DFT results

PbCd2SeTe2 (space group P3m1), P = 2 GPa; vdW-DF3-opt2; computed energy band gap 0.36 eV
MnNi5Cu6 (space group Immm), P = 9 GPa; DFT (r2SCAN); average volume per atom 10.7 Å^3/atom
LaFe2Ga (space group P63/mmc); DFT-PBEsol; enthalpy of formation -0.17 eV per atom
chromium disulfide (CrS2) (space group Fd-3m); DFT (LDA) (remark: doubtful: it includes the strain energy of another functional's geometry); enthalpy of formation -0.61 eV per atom
CdPbHg6Se8 (space group Pm); GAM; strong optical absorption onset E_onset at 10 μm⁻¹ 1.565 eV; reflectivity R(λ = 589 nm) 30.02 %; refractive index at a wavelength of 589 nm 3.147; absorption index k at 589 nm 0.890; refractive index at a wavelength of 193 nm 1.783; absorption index k at 193 nm 1.772
δ-vanadyl phosphate, -1% axial strain in the [001] direction; DFT-PBEsol; mh* (harmonic average over directions) 3.688 m0; strain-induced change in total energy 0.673 meV per atom; longitudinal stress in uniaxial tension (+) or compression (−) -1.632 GPa
lithium triniobate (LiNb3O8) (space group P2_1/c); DFT-PBEsol; static dielectric constant ε0 35.6; vs lab value: static permittivity = 34
Hf2Mn3Co (space group R-3m); DFT (LDA); computed energy band gap 0.00 eV
Cs2SnO2 (space group P-1); DFT-PBEsol; enthalpy of formation -1.42 eV per atom
Nb4Mo3Co2 (space group P-3m1); r2SCAN+rVV10; average volume per atom 15.7 Å^3/atom
Mn2CrS6 (space group C2/m); r2SCAN+rVV10 (remark: doubtful: it includes the strain energy of another functional's geometry); enthalpy of formation -0.85 eV per atom
BrI (space group P6_3/mmc); r2SCAN+D3(BJ); enthalpy of formation 0.11 eV per atom; vs lab value: BrI (Cmc21): formation enthalpy = -10.5 kJ/mol (298 K)